Simulation summary

| Crystal | System | Functional | Remark | Binding energy of F relative to interstitial F at 5.8 Å into the amorphous In2O3, positive for bound, E_F at the a-In2O3 CBM [eV] |
|---|---|---|---|---|
| Sn on In's site with added F near the interface of amorphous HfO2 on amorphous In2O3 | 0.3 Å into the amorphous In2O3 from interface 1 | HSE06 | one site in one model; its depth differs with its charge; not checked against measurements | 0.07 |